First-principles data

With r2SCAN, we obtain for Ba3Au8 intermetallic in #71 a Fermi-level density of states g(E_F) in the presence of SOC of 0.29 per eV per atom. Calculations on Ca3Cu4Sn4 in C2/m with r2SCAN yield a Fermi-level density of states g(E_F) in the presence of SOC of 0.45 per eV per atom. With r2SCAN+rVV10, we obtain for Na2InUTe4 in P2/m a Fermi-level density of states g(E_F) in the presence of SOC of 0.24 per eV per atom. With r2SCAN, we obtain for Y3MgIr2PtZn2 in #38 a Fermi-level density of states g(E_F) in the presence of SOC of 0.56 per eV per atom and a SOC-corrected cohesive energy of 4.68 eV atom⁻¹.